Calculated properties

Formula; Symmetry; System; Theory; Remark; Result
MgSiO3 post-perovskite; Cmcm; Ti substituting for Mg, 1 in 10; r2SCAN+rVV10; -; "net spin moment of the cell 2 μB; largest spin moment on one atom 1.406 μB"
Y4ScAg5; P4/mmm; -; r2SCAN; -; "lattice constant a 3.551 Å; lattice constant c 18.23 Å; density 6.790 g/cm³; mean distance to the nearest neighbour 3.079 Å; shortest distance between two atoms 2.970 Å"
NbWV2S8; Pmm2; neutral Nb interstitial, 24-atom cell, from the pure elements; rVV10; -; formation energy -1.62 eV
Cs2SnF6; P-3m1; -; PBEsol; -; volume 19.0 Å³ per atom
Sc3GaO; P6_3/mmc; aluminum replacing gallium, 1 in 6; PET-OMAD-S (machine-learned potential); -; substitution energy 0.34 eV
In2GaP3; P2_1; neutral phosphorus vacancy (next to 1 Ga and 3 In), 24-atom cell; PBEsol; -; "computed widest gap near the Fermi level 0.349 eV; computed gap between filled and empty levels 0.000 eV"
ZrS; P4/nmm; -; rev-vdW-DF2; -; "density of states within about 0.2 eV of the Fermi level 0.648 states/eV per atom; mean Fermi velocity 4.997 10⁵ m/s"
NaCaClBr2; Cmcm; -; SCAN+rVV10; doubtful: it includes the strain energy of another functional's geometry; formation energy -2.33 eV per atom
HfNb2VC4; I4/mmm; -; PBEsol; -; lowest optical phonon at the zone centre (negative if imaginary) 158.6 cm⁻¹
Ti2SnO6(10-10) surface; P-31m; 13.0 Å film; r2SCAN+D3(BJ)-ATM; -; surface energy 2.03 J/m²
pyrite-type RuS2; Pa-3; chlorine replacing sulfur, 1 in 16; r2SCAN; -; largest spin moment on one atom 0.311 μB
TeO2(010) surface; Fdd2; 13.2 Å film; HSE06; -; "mean distance to the nearest neighbour 1.856 Å; distance between the film's outermost nuclei 10.77 Å; shortest distance between two atoms 1.790 Å"
ordered Mg2Si0.5Ge0.5O4; F-43m; -; PBEsol; -; electron effective mass 0.36 electron masses
Sn2Si5(100) surface; C2/m; 16.4 Å film, hydrogen-capped; LDA; -; electron affinity 4.23 eV
Ca6ZnAl(100) surface; I4/mmm; 5.3 Å film; r2SCAN+rVV10; -; work function 2.98 eV
Ti3NbCo2; P4/mmm; -; r2SCAN; -; "lattice constant a 2.999 Å; lattice constant c 9.605 Å; density 6.812 g/cm³; mean distance to the nearest neighbour 2.612 Å; mean distance from Nb to its 8 nearest neighbours 2.851 Å"
ordered Cd0.125Zn0.875S0.75Te0.25; P3m1; iodine replacing tellurium (site 1 of 2), 16.7% I; r2SCAN; -; "lattice constant a 3.996 Å; lattice constant c 26.28 Å; mean distance from the doped site to its 4 nearest neighbours 2.814 Å; change in volume per atom 1.329 %"
In4Al3P4As3; Cm; selenium replacing arsenic (site 2 of 3), 1 in 9; r2SCAN; -; "lattice constant a 7.117 Å; lattice constant b 4.099 Å; lattice constant c 23.70 Å; mean distance from the doped site to its 4 nearest neighbours 2.648 Å; change in volume per atom 0.355 %"
Y2GeO5; C2/c; cobalt replacing germanium, 1 in 4; LDA; -; "net spin moment of the cell 5 μB; largest spin moment on one atom 2.978 μB"
Pb3Sn2STe4(11-20) surface; R3m; 8.9 Å film; vdW-DF2; -; computed smallest direct gap 0.949 eV
FePt3Cu2(010) surface; Cmmm; 17.5 Å film; PBEsol; -; computed band gap 0.00 eV
SrAu5Zn(100) surface; I-4m2; 3.6 Å film; HSE06; doubtful: it includes the strain energy of another functional's geometry; surface energy 0.87 J/m²
BaYCu2Ge2; P-3m1; neutral germanium vacancy, 24-atom cell, from the pure elements; optB88-vdW; doubtful: it includes the strain energy of another functional's geometry; formation energy 2.40 eV
Nb3Au2; I4/mmm; Mo substituting for Au, 1 in 10; WC; -; density of states within about 0.4 eV of the Fermi level 0.760 states/eV per atom